crystal; space group; system; theory; remark; formation energy per atom [eV/atom]
Co-Pd-Mn compound CoPdMn2; R-3m, No. 166; -; r²SCAN; doubtful; -0.12
strontium lithium oxide SrLi2O2; I4_1/amd, No. 141; -; rSCAN; doubtful: it includes the strain energy of another functional's geometry; -2.23
La-Cu-Au-Ga compound LaCuAuGa2; I-4m2, No. 119; -; WC; doubtful: it includes the strain energy of another functional's geometry; -0.56
Ta-Ti-W-Ru compound Ta2Ti2WRu3; P4/mmm, No. 123; superlattice with 4/4 periodicity; r2SCAN+SOC; -; -0.48
Fe-Ir compound Fe3Ir; P6_3/mmc, No. 194; -; TM; doubtful: it includes the strain energy of another functional's geometry; 0.07
Ba3STeSe; P2/c; 2 + 2 superlattice; PET-OMAD-S (machine-learned potential); -; -1.95
delafossite AgAlO2; R-3m, No. 166; -; GGA-PBEsol; -; -2.02
RuPS; P2_1/c, No. 14; -; HSE; -; -0.77
rhombohedral BiAlO3; R3c; -; HSE; -; -2.13
AgInSeS; Pm; 1 + 1 superlattice; MACE-MPA-0 (machine-learned potential); -; -0.36
nickel platinum oxide NiPtO4; P-3m1, No. 164; superlattice with 2/2 periodicity; r²SCAN; doubtful: it includes the strain energy of another functional's geometry; -0.62
Mn-Nb-Co compound MnNbCo4; Pmma, No. 51; superlattice with 2/2 periodicity; GGA-PBEsol; -; -0.04
W-Ir-Pt compound W2IrPt; P2/m, No. 10; superlattice with 4/4 periodicity; r²SCAN; -; -0.28
yttrium lanthanum oxide YLa3O; Pm-3m, No. 221; -; HSE; -; -1.15
W-Rh-Ag compound W2RhAg; P4/mmm, No. 123; -; HSE; doubtful: it includes the strain energy of another functional's geometry; 0.47
defect chalcopyrite HgGa2S4; I-4, No. 82; -; PET-OMat-S (machine-learned potential); -; -0.55
Au-Al-Zn compound AuAlZn; P4/mmm, No. 123; superlattice with 2/2 periodicity; r²SCAN; -; -0.32
Au-In-Sn compound Au2InSn; P-6m2, No. 187; superlattice with 1/1 periodicity; GGA-PBEsol; -; -0.23
Ta-Ti-Ir compound TaTiIr10; Pmma, No. 51; superlattice with 2/2 periodicity; r²SCAN; -; -0.48
tantalum tungsten arsenide TaWAs2; Pmc2_1, No. 26; superlattice with 1/1 periodicity; MS-PBEl; -; -0.25
ordered Ba0.5Sr0.5CuSi2; C2/m, No. 12; superlattice with 2/2 periodicity; r2SCAN+D4; -; -0.32
ordered ZrMo0.5W0.5Se4; Pm, No. 6; superlattice with 1/1 periodicity; rVV10; -; -0.76
AgGa3AsPSe2; Pmm2, No. 25; superlattice with 1/1 periodicity; PBEsol+D3(BJ); doubtful: it includes the strain energy of another functional's geometry; -0.29
HfZrNi2Ge4; P4mm; -; r²SCAN; -; -0.55
NbIr3; P63/mmc; -; r²SCAN; -; -0.69
ordered BaMg2Zn0.5Cd0.5Au; P4mm, No. 99; superlattice with 1/1 periodicity; LDA; doubtful: it includes the strain energy of another functional's geometry; -0.39
iridium rhodium germanide IrRhGe2; Pmc2_1, No. 26; superlattice with 1/1 periodicity; GGA-PBEsol; -; -0.46
Ta-Zn compound TaZn3; P-6m2, No. 187; -; r2SCAN+SOC; -; 0.05
LaCoGeP; P4/nmm, No. 129; -; HSE; doubtful: it includes the strain energy of another functional's geometry; -0.73
LaZrCo2SiGe; P2/m, No. 10; superlattice with 1/1 periodicity; GGA-PBEsol; -; -0.72
Nb4P2BN; P-6m2, No. 187; superlattice with 2/2 periodicity; GGA-PBEsol; -; -0.99
ordered Zr0.5Ti0.5MoMgC; P3m1, No. 156; superlattice with 2/2 periodicity; r²SCAN; -; -0.29